[LAK on r2SCAN geometries] a-Ga-Zn-O (cation ratio Ga:Zn = 1:1), O atom (bonded to 2 Ga and 2 Zn at 1.88 to 2.11 Å), defect-free, quenched sample 4 (remark: such values missed their lab check; a learned potential made the glass): oxygen-17 quadrupolar coupling C_Q = 2.50 MHz
[rev-vdW-DF2] bare Re(0001) surface, ordered monolayer of the amine C8H19N (R-NH2 → RNH2*, R = octyl), 4.36 molecules per nm², 2 per cell (remark: this kind of calculation missed its lab check; such tilts were far too large): mean tilt angle θ of the tails relative to the surface normal = 40 degrees
[G0W0@ωB97X-D3(BJ)//ωB97X-D3(BJ)] gaseous AsS2, name: arsenic disulfide (remark: not checked against measurements): IE of occupied level 7, numbered from the top with degenerate levels merged = 13.4 eV, IE of occupied level 8, numbered from the top with degenerate levels merged = 16.9 eV, IE of occupied level 9, numbered from the top with degenerate levels merged = 17.5 eV, IE of occupied level 10, numbered from the top with degenerate levels merged = 21.6 eV, IE of occupied level 11, numbered from the top with degenerate levels merged = 22.1 eV, IE of occupied level 12, numbered from the top with degenerate levels merged = 24.0 eV
[PBEsol on HSE06 geometries] diamond cubic Si (space group Fd-3m), Te on Si's site next to interstitial F, charge 0, spin 1/2, about C3v symmetry, nucleus: Si with 4 Si at 2.35 to 2.36 Å, 5.78 Å from the atom with the most spin, mean of 3 alike (remark: the cell is far too small for this state; sensitive to the k-mesh; rough, as it's sensitive to the k-mesh; the isotropic part lacks core polarization): A_iso(²⁹Si) = -25.2 MHz, ²⁹Si anisotropic hyperfine parameter b (with A∥ = a + 2b) = -0.25 MHz
[G0W0@ωB97X-D3(BJ)//ωB97X-D3(BJ)] gaseous Rh(allyl)3, name: tris(allyl)rhodium (remark: not checked against measurements): IE of occupied level 13, numbered from the top with degenerate levels merged = 15.9 eV, IE of occupied level 14, numbered from the top with degenerate levels merged = 16.3 eV, IE of occupied level 15, numbered from the top with degenerate levels merged = 18.1 eV, IE of occupied level 16, numbered from the top with degenerate levels merged = 18.6 eV, IE of occupied level 17, numbered from the top with degenerate levels merged = 21.4 eV, IE of occupied level 18, numbered from the top with degenerate levels merged = 24.9 eV
[LDA] Sc,H-codoped t-Hf0.5Zr0.5O2 (P42/nmc) with 3.12% Sc on the cation sublattice and 1.56% H on the anion sublattice, stress-free, one quasi-random Zr16Hf15ScO63H cell (remark: not checked against measurements): pseudocubic lattice parameter, shortest axis = 5.015 Å, second-longest pseudocubic lattice parameter = 5.015 Å, largest pseudocubic lattice parameter = 5.099 Å
[r2SCAN+rVV10] bare MgO(100) slab, etch step COF2(g) → COF (on 1 Mg and 1 O) + F (on 2 Mg), with the surface's Mg-O parted (COF2 breaking its C-F bond), 1.41 nm² cell (remark: the product is barely a minimum): ZPE correction to the reaction energy (separated reactants → product) = 0.03 eV
[r²SCAN] Pt interstitial in hydrogenated amorphous silicon nitride (a-SiN:H, 20 at.% H), charge +3, mean over cells' lowest sites (remark: this method missed its lab check; the glass is a bond-switching model; charge or spin leaves the guest in some cells; the guest binds to a flaw of the glass in some cells): nearest-neighbour distance from Pt = 1.71 Å
[r2SCAN+rVV10] freestanding GaN thin film with (100) surfaces and 8 cation layers derived from the Fm-3m rocksalt structure, 2×2 cell, with 2 HF taken up on each face per 36 Å² cell (remark: not checked against measurements; the film left that phase as it relaxed, and what it became depends on the search): interlayer separation Δz between cation planes 1 and 2 (plane 1 at the surface, two-face average) = 2.742 Å, interlayer separation Δz between cation planes 2 and 3 (plane 1 at the surface, two-face average) = 2.710 Å, interlayer separation Δz between cation planes 3 and 4 (plane 1 at the surface, two-face average) = 2.703 Å, interlayer separation Δz between cation planes 4 and 5 (plane 1 at the surface, two-face average) = 2.703 Å
[r2SCAN with semicore states] a-In-Zn-O (cation ratio In:Zn = 2:1), In atom (bonded to 6 O at 2.14 to 2.25 Å), defect-free, quenched sample 7 (remark: such values missed their lab check, which had only other elements; a learned potential made the glass): C_Q(¹¹⁵In) = 169 MHz
[HSE] baddeleyite-type HfO2, hafnium-site titanium complexed with hafnium-site aluminum, charge 0, spin 1/2, about C1 symmetry, nucleus: O with 1 Al at 1.85 Å and 2 Hf at 2.03 to 2.13 Å, 2.68 Å from the atom with the most spin (remark: a lower, rearranged state exists): isotropic hyperfine parameter a for ¹⁷O = -6.25 MHz, electron–nuclear dipolar coupling constant T for ¹⁷O (A∥ = A_iso + 2T) = -5.30 MHz, CQ(¹⁷O) = -1.12 MHz, asymmetry parameter η = 0.41, integrated spin magnetization in the atom's Voronoi volume = 0.028 electrons, PAW-sphere s spin population of the atom = 0.001 electrons
[rev-vdW-DF2] bare Ni(111) surface, ordered monolayer of the thiol C12H10S (R-SH → RS* + ½ H2, R = biphenyl-4-yl), 4.81 molecules per nm², 2 per cell (remark: not checked against measurements): monolayer formation energy per molecule from the uncoated substrate and the vapor (negative values favorable) = -2.25 eV, ΔE_rxn per unit area (vs uncoated surface + gas, negative if exothermic) = -10.8 eV/nm², work function of the surface without the monolayer = 5.36 eV